Simulation summary

## In2Au6Cu (P42/mnm, tetragonal)
DFT-r2SCAN results
partial DOS of Cu 3d states at E_F per eV and Cu atom: 0.076
partial DOS of Au 5d states at E_F per eV and Au atom: 0.066
partial DOS of In 5s states at E_F per eV and In atom: 0.094
partial DOS of In 5p states at E_F per eV and In atom: 0.34

## Bi4SnIn2Ba2 (C2/m, monoclinic)
r2SCAN+rVV10 results
partial DOS of Ba 5d states at E_F per eV and Ba atom: 0.34
partial DOS of In 5s states at E_F per eV and In atom: 0.13
partial DOS of In 5p states at E_F per eV and In atom: 0.18
partial DOS of Sn 5s states at E_F per eV and Sn atom: 0.19
partial DOS of Sn 5p states at E_F per eV and Sn atom: 0.52
partial DOS of Bi 6s states at E_F per eV and Bi atom: 0.034

## Zr3CTe (Cmcm, orthorhombic)
DFT-r2SCAN results
partial DOS of Zr 4d states at E_F per eV and Zr atom: 0.40
partial DOS of C 2p states at E_F per eV and C atom: 0.063
partial DOS of Te 5s states at E_F per eV and Te atom: 0.009
partial DOS of Te 5p states at E_F per eV and Te atom: 0.058

## ordered TiSb0.5P0.5 (P63/mmc, hexagonal)
DFT-r2SCAN results
partial DOS of Ti 3d states at E_F per eV and Ti atom: 0.62
partial DOS of Sb 5s states at E_F per eV and Sb atom: 0.008
partial DOS of Sb 5p states at E_F per eV and Sb atom: 0.051
partial DOS of P 3p states at E_F per eV and P atom: 0.024

## La5Pd2Ge5 (C2/m)
DFT-r2SCAN results
partial DOS of La 5d states at E_F per eV and La atom: 0.41
partial DOS of La 4f states at E_F per eV and La atom: 0.076
partial DOS of Pd 4d states at E_F per eV and Pd atom: 0.24
partial DOS of Ge 4s states at E_F per eV and Ge atom: 0.052
partial DOS of Ge 4p states at E_F per eV and Ge atom: 0.53

## Al2RhFe (P4/mmm, tetragonal)
DFT-r2SCAN results
partial DOS of Fe 3d states at E_F per eV and Fe atom: 0.33
partial DOS of Rh 4d states at E_F per eV and Rh atom: 0.17
partial DOS of Al 3p states at E_F per eV and Al atom: 0.075

## CaAg2Rb3Br9 (P-3m1, trigonal)
r2SCAN+rVV10 results
partial DOS of Ag 4d states at E_F per eV and Ag atom: 0.56
partial DOS of Ca 3d states at E_F per eV and Ca atom: 0.077
partial DOS of Br 4p states at E_F per eV and Br atom: 0.29

## HfRh (Pm-3m)
DFT-r2SCAN results
partial DOS of Hf 5d states at E_F per eV and Hf atom: 0.76
partial DOS of Rh 4d states at E_F per eV and Rh atom: 0.69